First-principles data

O₆TeW [P2₁/c]
functional: r2SCAN+U
bulk elastic modulus: 87 GPa

BiAlTeO6 [P312]
functional: r²SCAN
bulk elastic modulus: 156 GPa

Sn2Mo3O8 [R3m]
functional: r²SCAN
bulk elastic modulus: 39 GPa

Mn₅N₂Ru [Cmmm]
functional: r²SCAN
bulk elastic modulus: 140 GPa

Cs2NiAlMo4O16 [P-1]
functional: r2SCAN+U
bulk elastic modulus: 17 GPa

N₁₈Ta₃W₈ [Amm2]
functional: r²SCAN
bulk elastic modulus: 286 GPa

CaWO4 [Pbcn]
functional: r²SCAN
bulk elastic modulus: 99 GPa
measured: CaWO4 (I41/a): bulk modulus 78 GPa

B₈FMg₂Sc₆ [P3m1]
functional: PBEsol
bulk elastic modulus: 115 GPa